## CaNpO$_{2}$Br in P2$_{1}$/m
DFT-r2SCAN results
nearest neighbours (Np–O): 2.17 Å
nearest neighbours (Ca–O): 2.27 Å
nearest neighbours (Ca–Br): 3.08 Å

## C$_{14}$H$_{8}$AuFeN$_{7}$ in C2/m
r2SCAN+rVV10 results
nearest neighbours (C–H): 1.08 Å
nearest neighbours (C–N): 1.16 Å
nearest neighbours (N–N): 1.32 Å
nearest neighbours (Fe–N): 1.87 Å
nearest neighbours (Au–C): 1.96 Å

## Li$_{2}$TlReBr$_{8}$ in P$\bar{1}$
r2SCAN+rVV10 results
nearest neighbours (Li–Br): 2.48 Å
nearest neighbours (Re–Br): 2.49 Å
nearest neighbours (Tl–Br): 2.93 Å

## RbHg2PaBr6 in P21/c
r2SCAN+rVV10 results
nearest neighbours (Pa–Br): 2.71 Å
nearest neighbours (Rb–Br): 3.41 Å
nearest neighbours (Hg–Br): 3.46 Å

## C$_{3}$H$_{9}$AlO$_{9}$ in R$\bar{3}$
r2SCAN+rVV10 results
nearest neighbours (H–O): 0.99 Å
nearest neighbours (H–C): 1.10 Å
nearest neighbours (C–O): 1.25 Å
nearest neighbours (Al–O): 1.88 Å

## Mn$_{2}$PtCu in I$\bar{4}$m2
DFT-r2SCAN results
nearest neighbours (Mn–Cu): 2.65 Å
nearest neighbours (Mn–Pt): 2.65 Å

## Tl$_{3}$IClF in P2$_{1}$/m
r2SCAN+rVV10 results
nearest neighbours (Tl–F): 2.46 Å
nearest neighbours (Tl–Cl): 2.95 Å
nearest neighbours (Tl–I): 3.46 Å

## Pm$_{4}$SmN$_{5}$ in I4
DFT-r2SCAN results
nearest neighbours (Sm–N): 2.49 Å
nearest neighbours (Pm–N): 2.50 Å

## RhPt$_{3}$Sn$_{4}$ in P2/m
DFT-r2SCAN results
nearest neighbours (Rh–Sn): 2.70 Å
nearest neighbours (Pt–Sn): 2.71 Å

## AmCm3Zr4O14 in R-3m
DFT-r2SCAN results
nearest neighbours (Zr–O): 2.09 Å
nearest neighbours (Am–O): 2.30 Å
nearest neighbours (Cm–O): 2.31 Å

## BaPd8O16 in Pc
DFT-r2SCAN results
nearest neighbours (Pd–O): 1.97 Å
nearest neighbours (Ba–O): 2.91 Å

## Ni$_{3}$Cu$_{3}$Ga$_{2}$ in Pmmm
DFT-r2SCAN results
nearest neighbours (Ni–Ga): 2.47 Å
nearest neighbours (Ni–Cu): 2.49 Å
nearest neighbours (Cu–Cu): 2.51 Å